DFT results

At the rSCAN level, KLiBi2O6 (R3) (remark: doubtful: it includes the strain energy of another functional's geometry) shows an E_f of -1.2 eV atom⁻¹.